Computed values

r²SCAN gives BiHgTi₆ (#200) an enthalpy of formation of -0.15 eV atom⁻¹.
r2SCANh gives Zn₇PtO₁₆ (#148) an enthalpy of formation of -0.72 eV atom⁻¹.
r²SCAN gives Ga₃PdSr (#63) an enthalpy of formation of -0.66 eV atom⁻¹.
r2SCAN+rVV10 predicts that CoAsS (P213) has an enthalpy of formation of -0.51 eV atom⁻¹.
r²SCAN predicts that Ga₃Pt₄Y₂ (#64) has an enthalpy of formation of -1.10 eV atom⁻¹.
r²SCAN predicts that InPt₂Dy (#194) has an enthalpy of formation of -1.10 eV atom⁻¹.
r²SCAN gives Ca2Pd2Al (C2/c) an enthalpy of formation of -0.79 eV atom⁻¹.
r²SCAN predicts that T′-CuLa₂O₄ has an enthalpy of formation of -2.84 eV atom⁻¹.